First-principles data

ordered Ga<sub>0.8</sub>Al<sub>0.2</sub>Sb (I-4m2), (100) facet, t<sub>film</sub> = 8.7 Å
functional: DFT (LDA)
remark: doubtful: it includes the strain energy of another functional's geometry
specific surface energy: 0.66 J/m2

Co<sub>5</sub>Pt<sub>6</sub>W (Cmmm)
functional: EAM (force field)
B<sub>0</sub>: 240 GPa

SrMg2Ag2Sn2 (R-3m)
functional: DFT (LDA)
average DOS within approximately ±0.2 eV of the Fermi level: 0.231 states/eV per atom

Cu<sub>4</sub>P<sub>2</sub>Y (P4<sub>2</sub>/mnm)
functional: DFT-PBEsol
remark: without LO-TO splitting
highest Γ-point phonon frequency: 347 cm^-1

HfMoO4 (I41/amd), (110) surface, 5.3 Å film
functional: DFT-PBEsol
remark: doubtful
work function Φ: 3.50 eV

ordered Hf<sub>2</sub>Te<sub>0.5</sub>S<sub>0.5</sub> (Amm2)
functional: DFT-r2SCAN
lattice parameter along the a axis: 12.34 angstrom
lattice constant b: 3.460 angstrom
unit cell dimension c: 6.001 angstrom
D<sub>calc</sub>: 11.33 g/cm^3
⟨d<sub>NN</sub>⟩: 2.786 angstrom
Te–neighbour distance averaged over the 6 closest atoms: 2.914 angstrom

LiLuS<sub>2</sub> (I4<sub>1</sub>/amd)
functional: PET-OMAD-S (machine-learned potential)
G<sub>H</sub>: 28.62 GPa
Hill Young's modulus E<sub>H</sub>: 74.11 GPa
C11: 136.0 GPa
C12: 31.86 GPa
C13: 32.34 GPa
C33: 87.50 GPa

ordered Sn<sub>0.25</sub>Ge<sub>0.75</sub> (Cmcm), (001) facet, slab thickness 8.3 Å, H-passivated
functional: vdW-DF3-opt1
calculated energy gap: 0.67 eV

CaNbO4 (P-1), (110) surface, 3.7 Å film
functional: DFT-PBEsol
calculated smallest valence-to-conduction band gap at the same k-point: 2.756 eV

MnCoPtAl (F-43m), (110) surface, 8.4 Å film
functional: DFT-r2SCAN
remark: doubtful
electron spin polarization in an energy window around E<sub>F</sub>: 3.34 %

CoLa (R-3m)
functional: HSE12
average DOS within approximately ±0.4 eV of the Fermi level: 0.665 states/eV per atom

matlockite-type BaFI (P4/nmm), (100) surface, 9.2 Å film
functional: DFT-HSE06
calculated energy gap: 4.58 eV

GaO<sub>3</sub>Sc (P6<sub>3</sub>cm)
functional: DFT-PBEsol
hole effective mass (harmonic mean over directions): 2.142 mₑ

Sc2RuNi (P4/mmm)
functional: PET-OMat-S (machine-learned potential)
C44: 43.53 GPa
polycrystalline Poisson's ratio ν (Hill average): 0.308
longitudinal wave speed c<sub>L</sub> in a polycrystal: 5.413 km/s
S-wave velocity of the polycrystalline material: 2.849 km/s
elastic-constant Debye temperature T<sub>D</sub>: 374.7 K

O<sub>6</sub>Ta<sub>2</sub>W (C2/m)
functional: DFT-r2SCAN
lattice parameter along the a axis: 4.896 angstrom
lattice constant b: 8.898 angstrom
unit cell dimension c: 4.642 angstrom
D<sub>calc</sub>: 10.55 g/cm^3
⟨d<sub>NN</sub>⟩: 1.984 angstrom
W–neighbour distance averaged over the 6 closest atoms: 1.966 angstrom

AlAu<sub>2</sub>Ti (Fm-3m), (110) facet, t<sub>film</sub> = 11.3 Å
functional: r2SCAN+SOC
work function Φ: 4.65 eV

Ba<sub>4</sub>I<sub>5</sub>Sb (C2/m), (010) facet, t<sub>film</sub> = 10.1 Å
functional: DFT-r2SCAN
⟨d<sub>NN</sub>⟩: 3.406 angstrom
extent of the slab's atomic coordinates along the surface normal: 8.320 angstrom
minimum nearest-neighbour distance: 3.289 angstrom

Br<sub>6</sub>InRh (C2)
functional: vdW-DF-cx
formation energy: -0.94 eV per atom

L12 AuCu<sub>3</sub>, Sb substituting for Cu, 1 in every 24 substituted
functional: DFT-r2SCAN
average DOS within approximately ±0.4 eV of the Fermi level: 0.278 states/eV per atom

GaRh<sub>3</sub> (I4/mmm), (100) facet, t<sub>film</sub> = 7.7 Å
functional: DFT-r2SCAN
work function Φ: 4.85 eV

Ba<sub>2</sub>LaO<sub>6</sub>Ru (R-3), N substituting for O, 1 in every 18 substituted
functional: SevenNet-0+D3(BJ) (machine-learned potential)
remark: not the ground state
substitutional energy: 3.71 eV

Ta4In (I4/m), (001) surface, 6.9 Å film
functional: N12-SX
work function Φ: 3.38 eV

TiW<sub>3</sub> (Fm-3m), (110) facet, t<sub>film</sub> = 11.1 Å
functional: DFT-HSE06
work function Φ: 4.89 eV

Ni<sub>31</sub>Si<sub>12</sub> (P321)
functional: DFT-r2SCAN
average DOS within approximately ±0.4 eV of the Fermi level: 0.662 states/eV per atom

AlFe<sub>2</sub>LaO<sub>6</sub> (Imm2), (100) facet, t<sub>film</sub> = 5.6 Å
functional: DFT-PBEsol
average DOS within approximately ±0.2 eV of the Fermi level: 0.467 states/eV per atom
electron spin polarization in an energy window around E<sub>F</sub>: -51.16 %
maximum local spin moment: 2.549 μB

S<sub>4</sub>TaW (R3m), neutral Ta vacancy, 24-atom simulation cell
functional: HSE06+D3(BJ)
average DOS within approximately ±0.4 eV of the Fermi level: 0.225 states/eV per atom

Pt<sub>3</sub>RhSi<sub>4</sub>Sr<sub>2</sub> (P-4m2), neutral interstitial Rh, 30-atom simulation cell
functional: DFT-HSE06
average DOS within approximately ±0.4 eV of the Fermi level: 0.367 states/eV per atom

Al<sub>2</sub>Co<sub>3</sub>Mo (P4/mmm), (110) facet, t<sub>film</sub> = 3.9 Å
functional: EAM (force field)
specific surface energy: 1.69 J/m2

CaV2O6 (C2/m), Pb substituting for V, 1 in 6
functional: DFT-HSE06
remark: doubtful
calculated largest energy gap near the Fermi level: 2.758 eV

Y6NiI10 (P-1), Ti substituting for Y (site 1 of 3), 1 in 12
functional: r2SCAN+rVV10
M<sub>tot</sub> per cell: 1 μB
maximum local spin moment: 1.099 μB

As<sub>4</sub>CaHfY<sub>2</sub> (P2/m), neutral As vacancy (next to 2 Ca, 1 Hf and 3 Y), 32-atom simulation cell
functional: DFT-PBEsol
average DOS within approximately ±0.4 eV of the Fermi level: 0.246 states/eV per atom

Sb2STe2 (R-3m), sheet, 1 layer
functional: rVV10
electron affinity: 4.46 eV